Computed values

gaseous TaCl2(OH), name: dichloro(hydroxo)tantalum by binary-encounter-Bethe (BEB) theory on Hartree-Fock orbitals with an ωB97M-V threshold (remark: not checked against measurements; Hartree-Fock's electronic state may differ from DFT's; a ground state's spin is unsure; spin-contaminated) -> 8 eV total electron ionisation (EI) cross-section 0.165 Å², 10 eV total electron ionisation (EI) cross-section 0.705 Å², 12 eV total electron ionisation (EI) cross-section 1.18 Å², 15 eV total electron ionisation (EI) cross-section 2.47 Å², 20 eV total electron ionisation (EI) cross-section 5.47 Å², 30 eV total electron ionisation (EI) cross-section 9.27 Å²
LiTaO3 [No. 161], LiNbO3-type, uniaxial strain perpendicular to (11-20), lateral lattice parameters fixed by PBEsol -> true stress σ at a tensile strain of 1.2% 2.75 GPa, true stress σ at a tensile strain of 3% 6.47 GPa, true stress σ at a tensile strain of 6% 11.0 GPa, true stress σ at a tensile strain of 7.5% 12.0 GPa, true stress σ at a tensile strain of 9% 12.0 GPa, true stress σ at a tensile strain of 12% 11.9 GPa
Pd2Si [No. 189], unsupported nanowire of diameter 0.96 nm with its axis along [0001], made, 18 atoms/cell, cell formula Pd12Si6, 300 K, I ∥ wire axis by r2SCAN (remark: not checked against measurements) -> ballistic conductance 6.44 G₀, G_ballistic/A 0.686 ×10¹⁵ S/m², ballistic conductance per area normalized to the bulk value 1.46, (σ/τ)/(σ/τ)_bulk at equal constant τ 1.17
tetragonal-phase HfO2 with space group P42/nmc, 0% biaxial strain relative to the polar phase's (001) plane, lowest-energy orientation for this phase by HSE06 on r2SCAN+rVV10 geometries (remark: not checked against measurements) -> highest occupied electronic level measured from that of the polar Pca2_1 film, with energies lined up at the anions -0.15 eV, conduction band minimum relative to that of the polar Pca21 film (aligned at the anions) 0.08 eV
clean TiN(100) vs. a-SiO2 with 4.1 OH/nm², initial uptake of MoCl5 after the inhibitor methanethiol (100 Pa; a layer with a one-molecule gap in each cell wherever it stays), gas-phase precursor at a pressure of 10 Pa by transition-state theory on rev-vdW-DF2//r2SCAN+rVV10 (no better than guessing on published processes) (remark: this method missed its lab check on sticking probabilities; first steps on ideal surfaces, not a film's selectivity; one patch of a glass that a learned potential made; the limits are for a further step that takes 1 s or no time; the slab has a lower form; this approach missed its lab check on selectivity; uptake on SiO2 may be too low; uptake on TiN(100) is rough) -> lower bound of log10 of the TiN(100)-to-SiO2 uptake-rate ratio at 250 °C -0.9, lower bound of log10 of the TiN(100)-to-SiO2 uptake-rate ratio at 400 °C -3.9, upper estimate of the log10 relative uptake rate, TiN (100) versus SiO2, at 250 °C 2.0, upper estimate of the log10 relative uptake rate, TiN (100) versus SiO2, at 400 °C 2.5
WSi2, (2 2 -1) facet, C11b structure, unreconstructed, vicinal to (110), third lowest-energy edge termination in PBEsol at midway chemical potentials, whose least coordinated atom is W with 5 neighbours, with 1 fewer Si atom per period than the crystal and its terraces would have by LDA on rescaled PBEsol geometries (remark: not checked against measurements) -> E_vac − E_F 4.36 eV
Si(100)-(2×1) with coadsorbed OH and H (one pair per dimer, all OH along one edge of the dimer row), band of the O-H stretch of OH bonded to Si (one mode per cell) at the reacting site before the step O-H* + SiMe3(NMe2) → O-SiMe3* + HNMe2, cell area 1.2 nm² by r2SCAN+rVV10 -> ν̃_harm 3785 1/cm, Morse estimate of the anharmonic vibrational wave number 3596 1/cm, harmonic vibrational frequency upon H-to-D isotopic substitution 2756 1/cm
Au [Fm-3m], Ti on Au's site by r2SCAN -> local magnetic moment on the solute atom 0.9 Bohr magnetons, ΔM_tot (defective minus pristine cell) 1.3 Bohr magnetons
single Cu adatom at a B step (with a triangular microfacet) of fcc Co(111) by transition-state theory on r2SCAN+rVV10 with RPBE's prefactor (remark: this method missed its lab check on barriers) -> jump rate per path over the step edge to the lower terrace at 25 °C 3100 s⁻¹, jump rate per path over the step edge to the lower terrace at 100 °C 170000 s⁻¹, jump rate per path over the step edge to the lower terrace at 250 °C 1.8e+07 s⁻¹, jump rate per path over the step edge to the lower terrace at 400 °C 2.3e+08 s⁻¹
an isolated pair of neutral Na and Zn atoms, lowest electronic state found, relative to the separate atoms by scalar-relativistic Hartree-Fock (remark: not checked against measurements) -> interaction energy at a separation of 1.6 Å 6.519 eV, interaction energy at a separation of 1.8 Å 3.886 eV, interaction energy at a separation of 2 Å 2.353 eV, interaction energy at a separation of 2.2 Å 1.416 eV, interaction energy at a separation of 2.4 Å 0.843 eV, interaction energy at a separation of 2.6 Å 0.499 eV
Σ7 (321)[-111] symmetric tilt grain boundary in bcc W, pulled perpendicular to the grain boundary at fixed cross-section and 0 K, 60-site bicrystal cell, 5.5 Å across at minimum, grains 13 Å thick, energy cutoff of 520 eV by RPBE (remark: not checked against measurements; usually a few % past an instability) -> theoretical tensile strength (peak normal stress) 28.9 GPa
Ni at the Σ3 (111)[1-10] symmetric tilt grain boundary in bcc Mo, substitutional at Mo site, 5.82 solute atoms/nm² by PBEsol + Landauer transport (remark: the same calculation in r2SCAN missed its lab check on pure metals' clean boundaries) -> ΔRA relative to the clean boundary -0.146 fΩ m², RA 0.624 fΩ m², mean reflection coefficient for electrons 43.8 %, Landauer conductance per unit cross-sectional area 0.7024 ×10¹⁵ S/m²
a-InGaZnO4, O atom (bonded to 1 Ga and 2 Zn; 3.64 Å from the defect) at interstitial H (charge +1; as a hydroxyl; nearest metals In at 2.5 Å, Ga at 2.5 Å, Zn at 2.5 Å, In at 2.5 Å and In at 3.0 Å) by HSE06 on r2SCAN geometries (remark: such values missed their lab check; a learned potential made the glass; the sign means little, as η is near 1) -> ¹⁷O C_Q 3.01 MHz
cubic BN, point defect Zr_B, [defect] = 1×10²⁰ cm⁻³, q = +1, ignoring scattering from mobile carriers by r2SCAN + T-matrix and Boltzmann transport (remark: this method missed its lab check on dopants that give free carriers; the defect's scattering is probably a little low) -> κ_ph at 300 K for a 20 nm phonon-boundary scattering length 54.0 W/(m K), κ_ph at 300 K for a 100 nm phonon-boundary scattering length 124 W/(m K), κ_ph at 300 K for a 1000 nm phonon-boundary scattering length 195 W/(m K)
SiH3SiH2* → SiH3* + SiH2* on the Si-terminated ZrSi2(021) surface (c < a < b) by optB88-vdW//rev-vdW-DF2 (remark: not checked against measurements) -> energy change of the surface reaction, each species adsorbed on its own -0.66 eV
amorphous multicomponent oxide with In, Ga and Zn cations in a mole ratio of 5:1:3, In atom (bonded to 6 O at 2.11 to 2.37 Å), pristine, quenched model 1 by HSE06 on r2SCAN geometries (remark: such values missed their lab check, which had only other elements; a learned potential made the glass) -> nuclear quadrupole interaction constant C_Q(¹¹⁵In) 228 MHz
near-interface O vacancy in Si4O5N2/Si(001), a-Si4O5N2, 4.8 Å from interface 2, 2-Si-bonded site, E_F at Si VBM, chemical potential from the O2 molecule by r2SCAN (remark: one site in one model; probably a metastable form; not checked against measurements) -> ΔE_f, charge state +1 7.50 eV
NiSi(111) slab with one Zn atom substituted at the Ni site 1.7 Å below its Ni/Si-terminated surface, crystal axes b, a, c in order of increasing length by r2SCAN+rVV10 on rescaled rev-vdW-DF2 geometries (remark: the same calculation in rev-vdW-DF2 missed its lab check on pure metals; metastable, as the impurity lies lower away from the site) -> Zn-on-Ni substitutional formation energy E_form with chemical potentials from the elemental solids (Ni ferromagnetic) 1.74 eV, segregation energy relative to the equivalent site 4.0 Å below the surface (negative if this site is favored) -0.35 eV
wurtzite AlN alloyed with Mg and Si at 8.33% and 8.33% of the cation sites, respectively, film orientation (0001), -3% biaxial strain, Al40Mg4Si4N48 simulation cell, one quasi-random structure by r2SCAN (remark: the same calculation in HSE06 missed its lab check) -> calculated band gap (counting any defect levels) 4.47 eV
β-Si3N4(0001) with 6.0 OH and 6.0 NH per nm², reaction Ru(tmm)(CO)3 → Ru(tmm)(CO)2* + CO (Ru(tmm)(CO)3 = tricarbonyl(trimethylenemethane)ruthenium) at a full inhibitor layer of (dimethylamino)trimethylsilane (bound by SiMe3(NMe2) + H* → SiC3H9* + C2H7N; 2.0 per nm²), less one molecule per cell,, 1.50 nm² cell, gas at 10 Pa by transition-state theory on optB88-vdW//r2SCAN+rVV10 (remark: not checked against measurements; an unconfirmed saddle; the slab has a lower form; with estimated vibrations) -> log10(r_net / s⁻¹) per site at 150 °C, competing reactions neglected -9.3, log10(r_net / s⁻¹) per site at 250 °C, competing reactions neglected -7.5, log10(r_net / s⁻¹) per site at 350 °C, competing reactions neglected -6.3
wurtzite GaN alloyed with Mg and Ge at 16.7% and 16.7% of the cation sites, respectively, fully relaxed Ga32Mg8Ge8N48 supercell, one special quasi-random structure by r2SCAN+rVV10 (remark: not checked against measurements) -> kt² 2.3 %
interstitial copper impurity in amorphous hydrogenated silicon-rich nitride (SiN:H, 13% H), charge state q = 0, lowest-energy site per supercell, averaged over supercells by r2SCAN (remark: this method missed its lab check; the glass is a bond-switching model; the guest binds to a flaw of the glass in some cells) -> d_min(Cu–X), X = any neighbouring atom 2.08 Å
(001) facet of SnF4, reaction Sn* + 4 F* + HCOOH(g) → Sn vacancy + SnF3(HCOO)(g) + HF(g) at a top Sn atom (originally bonded to 6 F), 1.65 nm² surface cell by RPBE//r2SCAN+rVV10 (remark: r2SCAN+rVV10 missed its lab check on which materials etch) -> energy of the overall reaction per atom removed 1.44 eV
HCOOH/Ge(100)-p(2×2), clean surface with buckled dimers, molecularly adsorbed at 0.78 per nm² by r2SCAN+rVV10 -> surface distortion energy 0.13 eV, ΔE_def of the adsorbate 0.34 eV, interaction energy (E_int) of the distorted fragments, adsorbate and surface -1.36 eV, change in nonlocal dispersion energy on adsorption -0.20 eV, zero-point energy change upon adsorption (ΔZPE) 0.02 eV, top harmonic vibrational wavenumber of the adsorbate 2997 1/cm
reaction [Ga(C6H5N3)(H2O)5]³⁺ ⇌ [Ga(C6H5N3)(OH)(H2O)4]²⁺ + H⁺ in aqueous solution, ligand, in any protonation state: benzotriazole by ωB97M-V/SMD//B3LYP-D4 with no outer waters and a literature proton hydration energy (remark: this method missed its lab check; the method's mean absolute error on like measurements is 4.1 log units) -> pKa value at 25 °C -4.3, standard reaction Gibbs energy at 25 °C -24.3 kJ/mol
Si3N4/Al0.25Ga0.75N (polar faces), N atom (bonded to 3 Si at 1.73 to 1.86 Å; 3.0 Å from the defect's centre; 3.9 Å into the amorphous Si3N4 from the interface at the N face (000-1) of Al0.25Ga0.75N) at an N vacancy (charge +2; spin moment 1 μB; 1.8 Å into the amorphous Si3N4 from the interface at the N face (000-1) of Al0.25Ga0.75N) in a stack by HSE06 ΔSCF (remark: atoms' shifts narrowly missed their lab check; one small model of the interface; the mean of any spin-split line; includes this model's interface dipole) -> N 1s core-level shift relative to the mean binding energy inside defect-free Al0.25Ga0.75N 1.26 eV
*SiCl2 → *SiCl + *Cl over Cu(111) by rev-vdW-DF2 (remark: this method missed its lab check) -> E_a from the adsorbed reactant 0.32 eV, apparent activation energy relative to the gas-phase reactant -1.56 eV
tetragonal (P42/nmc) phase of HfO2 doped with Ca on 6.25% of cation sites, with 3.12% of the O sites vacant for charge compensation, in-plane cell vectors of the polar phase's (111) plane scaled by +2% biaxial strain, own orientation of lowest energy, one special quasi-random Hf30Ca2O62 cell by LDA (remark: not checked against measurements; the tetragonal cell is distorted, and is tetragonal only on average) -> mean optical dielectric constant 5.04
a-In-Ga-O (cation ratio In:Ga = 3:1), In atom (bonded to 5 O; to 6 O without the defect; 3.59 Å from the defect) at an O vacancy holding one H (charge -1; as H on metal; the missing O was bonded to 4 In; nearest metals Ga at 1.6 Å, In at 2.2 Å, In at 2.3 Å, In at 2.6 Å and In at 3.7 Å) by r2SCAN (remark: such values missed their lab check, which had only other elements; a learned potential made the glass; it may ionize in a larger cell; metals trap two of the electrons, and in HSE06 such forms are almost never as stable as charge +1) -> nuclear quadrupole interaction constant C_Q(¹¹⁵In) 334 MHz, asymmetry parameter η of the electric field gradient tensor 0.88
gas-phase ion-pair formation e⁻ + OsMe2 → OsMe⁺ + CH3⁻ + e⁻ by r2SCAN-D4//ωB97X-D3(BJ) (remark: not checked against measurements) -> thermodynamic energy threshold E_thr at 0 K 10.63 eV
O-site vacancy in 1:2 Ga:Zn amorphous oxide (cation atomic ratio), electron chemical potential at the CBM, ½O2 as the reservoir by HSE06 (relaxed in HSE06) (remark: a learned potential made the glass; not checked against measurements) -> spread (σ) between samples of the formation energy at the lowest-energy site, charge state +2 0.29 eV, spread (σ) between samples of the formation energy at the lowest-energy site, charge state 0 0.10 eV
an N vacancy near the interface of Al2O3 on Al0.25Ga0.75N(0001), 6.1 Å into the Al0.25Ga0.75N from interface 2, the N face, (000-1), of Al0.25Ga0.75N against Al2O3, at a site bonded to 1 Al + 3 Ga by TASK (remark: one site in one model; the same calculation in HSE06 missed its lab check) -> effective correlation energy U (negative for negative-U behavior), charge state +2 -0.17 eV, effective correlation energy U (negative for negative-U behavior), charge state +1 2.99 eV, effective correlation energy U (negative for negative-U behavior), charge state 0 0.25 eV